| compound | system | method | remark | result |
|---|---|---|---|---|
| dissociation step *C2H5 → *CH3 + *CH2 on the (111) facet of Mo | - | harmonic transition-state theory on rev-vdW-DF2 | this method missed its lab check on barriers | 200 °C forward rate constant, log10(k/s⁻¹) 2.3; 300 °C forward rate constant, log10(k/s⁻¹) 4.2; 400 °C forward rate constant, log10(k/s⁻¹) 5.6; common logarithm of the rate constant of the back reaction in s⁻¹ per site, at 300 °C and unit coverages 2.2 |
| bond scission in Ni(CO)4* to give Ni(CO)3* and CO* on the NiAl(110) slab terminated by Al and Ni and precovered with nickel at 22.4 atoms/nm² | A = 0.94 nm² | harmonic transition-state theory on optB88-vdW//rev-vdW-DF2 | the same calculation in rev-vdW-DF2 missed its lab check on clean surfaces' barriers; the surface itself rearranges; an adsorbed state may be short-lived; it may split as it lands; may be too fast, as any rise to the separated fragments isn't counted | 200 °C forward rate constant, log10(k/s⁻¹) 7.9; 300 °C forward rate constant, log10(k/s⁻¹) 8.7; 400 °C forward rate constant, log10(k/s⁻¹) 9.3 |
| reaction Rh(C2H4)2(acac)* + O* → Rh(C2H4)2* + CH3C(O)2CHC(CH3)O* on Rh(111) | acac: acetylacetonate | harmonic transition-state theory on r2SCAN+rVV10//rev-vdW-DF2 | the same calculation in rev-vdW-DF2 missed its lab check on barriers; only an estimate, as no saddle converged; the slab's lower magnetic state isn't used | log₁₀(k1/s⁻¹), forward step, per site with θ = 1 for each adsorbed reactant, T = 200 °C -4.3; log₁₀(k1/s⁻¹), forward step, per site with θ = 1 for each adsorbed reactant, T = 300 °C -1.1; log₁₀(k1/s⁻¹), forward step, per site with θ = 1 for each adsorbed reactant, T = 400 °C 1.2; common logarithm of the rate constant of the back reaction in s⁻¹ per site, at 300 °C and unit coverages 5.6 |
| reaction SiCl* → Cl* + Si* on Si-terminated tetragonal MoSi2(112) precovered with 4.8 Si per nm² | A = 1.24 nm² | harmonic transition-state theory on optB88-vdW//rev-vdW-DF2 | the same calculation in rev-vdW-DF2 missed its lab check on clean surfaces' barriers; the barrier may be far too high, as the path may not begin at the reactant's lowest pose; the surface itself rearranges; a lower path, on which other bonds change too, may exist | 200 °C forward rate constant, log10(k/s⁻¹) 2.4; 300 °C forward rate constant, log10(k/s⁻¹) 4.2; 400 °C forward rate constant, log10(k/s⁻¹) 5.5 |
| reaction Al(CH3CH(CH2)CH3)(EtCp)* → Al(CH3CH(CH2)CH3)* + (EtCp)* on Al/Co-terminated CoAl(110) | - | harmonic transition-state theory on optB88-vdW//rev-vdW-DF2 | the same calculation in rev-vdW-DF2 missed its lab check on barriers; the program warned about an electronic state | 200 °C forward rate constant, log10(k/s⁻¹) 8.5; 300 °C forward rate constant, log10(k/s⁻¹) 9.3; 400 °C forward rate constant, log10(k/s⁻¹) 9.9 |
| conversion of surface-bound Me-amd and CH3OH into surface-bound HMe-amd and CH3O on ruthenium (0001) | HMe-amd: N,N'-dimethylacetamidine, Me-amd: N,N'-dimethylacetamidinate | harmonic transition-state theory on r2SCAN+rVV10//rev-vdW-DF2 | the same calculation in rev-vdW-DF2 missed its lab check on barriers | log₁₀(k1/s⁻¹), forward step, per site with θ = 1 for each adsorbed reactant, T = 200 °C 11.1; log₁₀(k1/s⁻¹), forward step, per site with θ = 1 for each adsorbed reactant, T = 300 °C 11.0; log₁₀(k1/s⁻¹), forward step, per site with θ = 1 for each adsorbed reactant, T = 400 °C 11.0; common logarithm of the rate constant of the back reaction in s⁻¹ per site, at 300 °C and unit coverages 10.0 |
| surface reaction CH3CH* + O* ⟶ CH2CH* + OH* on the Ir(111) slab | - | harmonic transition-state theory on optB88-vdW//rev-vdW-DF2 | the same calculation in rev-vdW-DF2 missed its lab check on barriers | log₁₀(k1/s⁻¹), forward step, per site with θ = 1 for each adsorbed reactant, T = 200 °C 2.7; log₁₀(k1/s⁻¹), forward step, per site with θ = 1 for each adsorbed reactant, T = 300 °C 4.5; log₁₀(k1/s⁻¹), forward step, per site with θ = 1 for each adsorbed reactant, T = 400 °C 5.8; common logarithm of the rate constant of the back reaction in s⁻¹ per site, at 300 °C and unit coverages 4.8 |
| Ta(NH3)Cl2* → Ta(NH3)Cl* + Cl* on the N-terminated ε-TaN(10-11) surface | - | harmonic transition-state theory on optB88-vdW//rev-vdW-DF2 | the same calculation in rev-vdW-DF2 missed its lab check on barriers | 200 °C forward rate constant, log10(k/s⁻¹) 11.6; 300 °C forward rate constant, log10(k/s⁻¹) 11.9; 400 °C forward rate constant, log10(k/s⁻¹) 12.1; common logarithm of the rate constant of the back reaction in s⁻¹ per site, at 300 °C and unit coverages 7.8 |
| surface step H2O* + Cl* ⟶ HCl* + OH* on NbSi2(10-12) terminated by Si | - | harmonic transition-state theory on optB88-vdW//rev-vdW-DF2 | the same calculation in rev-vdW-DF2 missed its lab check on barriers | log₁₀(k1/s⁻¹), forward step, per site with θ = 1 for each adsorbed reactant, T = 200 °C 6.4; log₁₀(k1/s⁻¹), forward step, per site with θ = 1 for each adsorbed reactant, T = 300 °C 7.2; log₁₀(k1/s⁻¹), forward step, per site with θ = 1 for each adsorbed reactant, T = 400 °C 7.8; common logarithm of the rate constant of the back reaction in s⁻¹ per site, at 300 °C and unit coverages 9.4 |
| cyclo[C(CH2CH3)CH2CH2CH2CH2]* ⟶ cyclo[C(CH2CH3)CH2CH2CH2CH]* + H* on NiSi2(111) with Si termination | - | harmonic transition-state theory on optB88-vdW//rev-vdW-DF2 | the same calculation in rev-vdW-DF2 missed its lab check on barriers | 200 °C forward rate constant, log10(k/s⁻¹) -0.5; 300 °C forward rate constant, log10(k/s⁻¹) 1.9; 400 °C forward rate constant, log10(k/s⁻¹) 3.7; common logarithm of the rate constant of the back reaction in s⁻¹ per site, at 300 °C and unit coverages 4.1 |
| the reaction CH2N* → CH2* + N* on Si-terminated C54-TiSi2(111) | - | harmonic transition-state theory on RPBE//rev-vdW-DF2 | - | 200 °C forward rate constant, log10(k/s⁻¹) 3.1; 300 °C forward rate constant, log10(k/s⁻¹) 4.9; 400 °C forward rate constant, log10(k/s⁻¹) 6.1; common logarithm of the rate constant of the back reaction in s⁻¹ per site, at 300 °C and unit coverages -0.6 |
| surface reaction MoNF4(ads) → MoF4(ads) + N(ads) on the Mo/N termination of β-Mo2N(001) | - | harmonic transition-state theory on rev-vdW-DF2 | this method missed its lab check on barriers | 200 °C forward rate constant, log10(k/s⁻¹) -2.2; 300 °C forward rate constant, log10(k/s⁻¹) 0.6; 400 °C forward rate constant, log10(k/s⁻¹) 2.5; common logarithm of the rate constant of the back reaction in s⁻¹ per site, at 300 °C and unit coverages -2.7 |
| H-transfer step from adsorbed CH2NC(CH3)NC to the Ni(111) surface, CH2NC(CH3)NC* → CHNC(CH3)NC* + H* | - | harmonic transition-state theory on r2SCAN+rVV10//rev-vdW-DF2 | the same calculation in rev-vdW-DF2 missed its lab check on barriers | 200 °C forward rate constant, log10(k/s⁻¹) 9.7; 300 °C forward rate constant, log10(k/s⁻¹) 10.3; 400 °C forward rate constant, log10(k/s⁻¹) 10.7; common logarithm of the rate constant of the back reaction in s⁻¹ per site, at 300 °C and unit coverages 7.5 |
| OSiO_ad → SiO_ad + O_ad on IrSi (011) (Si-terminated, axes b < a < c) | - | harmonic transition-state theory on RPBE//rev-vdW-DF2 | - | 200 °C forward rate constant, log10(k/s⁻¹) 0.9; 300 °C forward rate constant, log10(k/s⁻¹) 3.1; 400 °C forward rate constant, log10(k/s⁻¹) 4.7; common logarithm of the rate constant of the back reaction in s⁻¹ per site, at 300 °C and unit coverages 12.9 |
| reaction Ti(NH2)CpCl2* + H* → Ti(NH2)CpCl* + HCl* on N/Ti-terminated TiN(100) | - | harmonic transition-state theory on RPBE//rev-vdW-DF2 | only an estimate, as no saddle converged; a reactant or product has no intact minimum | log₁₀(k1/s⁻¹), forward step, per site with θ = 1 for each adsorbed reactant, T = 200 °C -5.4; log₁₀(k1/s⁻¹), forward step, per site with θ = 1 for each adsorbed reactant, T = 300 °C -1.9; log₁₀(k1/s⁻¹), forward step, per site with θ = 1 for each adsorbed reactant, T = 400 °C 0.5 |